With optPBE-vdW, we obtain for a (110)-oriented Ta₅Nb₄Pd surface (space group P4/mmm, No. 123) (9.3 Å film) an average DOS within approximately ±0.2 eV of the Fermi level of 1.108 states/eV per atom.